Computed values

Calculations on Ti4Zn in I4/mmm (-2.4% biaxial strain in the (100) plane) with r2SCAN+D3(BJ)-ATM yield a DOS within ~0.2 eV of EF of 1.194 states/eV per atom, a ΔE vs. the undeformed cell of 11.98 meV/atom and an average of the two in-plane principal stresses (tension taken as positive) of -4.675 GPa.
Calculations on MoN2F4 in P-1 with vdW-DF2 yield a net spin moment of 0.29 μB per atom.
With HSE06+D3(BJ), we obtain for S₄Se₂Ti₂Zr in P3m1, no. 156 a volume per atom of 19.7 Å^3/atom.
With vdW-DF-C09, we obtain for LaFBrI in R3m a volume per atom of 27.6 Å^3/atom.
With DFT-r2SCAN, we obtain for Ba₃O₉W₂ in R-3m, no. 166 an a of 5.742 angstrom, a c-axis lattice parameter of 20.90 angstrom, a calculated density of 7.710 g/cc, an average nearest-neighbour interatomic distance of 2.092 angstrom and a mean bond length at the Ba site for 12-fold coordination of 2.887 angstrom.
Calculations on AgTlSiSe4 in I-4 with DFT-PBEsol yield a θD^el of 190.4 K.
Calculations on B20 RuGe in P213 (+0.5% uniaxial strain along [110]) with DFT-PBEsol yield a volume per atom of 14.1 Å^3/atom.
Calculations on Hf₂InLi in P4/mmm, no. 123 with PET-OMat-S (machine-learned potential) (remark: without LO-TO splitting) yield a highest phonon wavenumber at q = 0 (without LO–TO splitting) of 424 cm⁻¹.
With DFT-HSE06, we obtain for MnSnZn in P4/nmm, no. 129 (fixed MnZnGe cell) (remark: without LO-TO splitting) a highest phonon wavenumber at q = 0 (without LO–TO splitting) of 253 cm⁻¹.
Calculations on ordered Sn₀.₂Si₀.₈C in Imm2, no. 44 with DFT-r2SCAN yield a polycrystalline longitudinal elastic wave velocity vl of 10.08 km/s, a speed of sound (shear waves, polycrystal) of 6.340 km/s and a θD^el of 925.8 K.
Calculations on Cs₃S₄Ta in I-43m, no. 217 (fixed Tl₃TaS₄ cell) with DFT-HSE06 (remark: without LO-TO splitting) yield a highest phonon wavenumber at q = 0 (without LO–TO splitting) of 440 cm⁻¹.
Calculations on BiPbSbZn in Cc, no. 9 with PET-MAD-S 1.6 (machine-learned potential) yield a ΔHf of 0.02 eV/atom.
Calculations on Sc3Ir3Co3Al2In in Imm2 with vdW-DF3-opt1 yield a DOS within ~0.4 eV of EF of 0.375 states/eV per atom.
With DFT-r2SCAN, we obtain for HSSc in P-6m2, no. 187 an a of 3.500 angstrom, a c-axis lattice parameter of 3.523 angstrom, a calculated density of 3.467 g/cc and an average nearest-neighbour interatomic distance of 2.241 angstrom.
With rMS-RPBEl, we obtain for orthorhombic GeNi (-1% (001) biaxial strain) a DOS within ~0.2 eV of EF of 0.330 states/eV per atom.
With MACE-MPA-0+D3(BJ) (machine-learned potential), we obtain for ordered Zr₀.₅Ti₀.₅PtSi in P-4m2, no. 115 (-0.8% (100) biaxial strain) a volume per atom of 17.5 Å^3/atom.
Calculations on MnO₆Pb₂Te in Fm-3m, no. 225 (fixed Ba₂MnTeO₆ cell) with DFT-r2SCAN (remark: without LO-TO splitting) yield a highest phonon wavenumber at q = 0 (without LO–TO splitting) of 659 cm⁻¹.
With DFT-r2SCAN, we obtain for In₂N in P6₃mc, no. 186 (fixed Sc₂N cell) (remark: without LO-TO splitting) a highest phonon wavenumber at q = 0 (without LO–TO splitting) of 334 cm⁻¹.
With PET-OMat-S (machine-learned potential), we obtain for Cu₂MgSc in P6₃/mmc, no. 194 a compression modulus of 77 GPa.
With mBEEF, we obtain for Cr2Zn in I4/mmm (remark: not the ground state; doubtful) a ΔHf of 0.34 eV/atom.
Calculations on BeTe in P4₂/mnm, no. 136 with DD-RSH-CAM yield a calculated energy gap of 2.91 eV. In experiments on BeTe (zinc blende, F-43m), the band gap is 2.8 eV (300 K, indirect, optical reflection).
Calculations on MgNa₂S₄Si in I-42m, no. 121 with DFT-r2SCAN yield a calculated energy gap of 3.86 eV.
Calculations on K₂NaO₉Ta₃ in P-3m1, no. 164 with MACE-MPA-0 (machine-learned potential) yield an elastic stiffness coefficient c44 of 129.9 GPa, a Voigt-Reuss-Hill Poisson ratio ν_VRH of 0.247, a polycrystalline longitudinal elastic wave velocity vl of 6.937 km/s, a speed of sound (shear waves, polycrystal) of 4.023 km/s and a θD^el of 566.1 K.
With DFT-HSE06, we obtain for ordered CdSiP₀.₅Sb₀.₅As in C2, no. 5 (under uniaxial strain of +1% in the [010] direction) a calculated energy gap of 1.24 eV.
Calculations on ordered HgS₀.₅Se₀.₂₅Te₀.₂₅ in C2/m, no. 12 with PET-OMat-S (machine-learned potential) yield a shear modulus (VRH average) of 15.85 GPa, an aggregate Young's modulus Y (VRH) of 43.06 GPa, a Voigt-Reuss-Hill Poisson ratio ν_VRH of 0.358, a polycrystalline longitudinal elastic wave velocity vl of 2.802 km/s, a speed of sound (shear waves, polycrystal) of 1.316 km/s and a θD^el of 152.2 K.
Calculations on Pt₂S₅SeTi in P3m1, no. 156 with HISS yield a calculated Eg^dir of 1.271 eV.
Calculations on NiPtSi in P4₂/mmc, no. 131 with DFT (LDA) (remark: without LO-TO splitting) yield a highest phonon wavenumber at q = 0 (without LO–TO splitting) of 441 cm⁻¹.
Calculations on CaTiPt2Al in I-4m2 with OFR2 yield a calculated energy gap of 0.00 eV.
Calculations on CuGaNi₂ in I4/mmm, no. 139 with DFT (LDA) yield a DOS within ~0.2 eV of EF of 0.329 states/eV per atom and a ⟨vF⟩ of 6.921 10⁵ m/s.
With DFT-r2SCAN, we obtain for WRu2Ni in P4/mmm (-1% uniaxial strain along [001]) an average Poisson strain of 0.394 %.
With HISS, we obtain for Cs₂I₄Se in I4/mmm, no. 139 (fixed Cs₂TeI₄ cell) a calculated energy gap of 2.98 eV.
With DFT-r2SCAN, we obtain for LuYPd4Al2 in P-6m2 a phonon resistivity ρph perpendicular to c at T = 300 K of 12.90 uOhm cm, a phonon-limited resistivity along the c axis at 300 K of 23.72 uOhm cm, an electron-phonon coupling parameter of 0.335 and an electron mean free path (EMFP) at 300 K of 8.463 nm.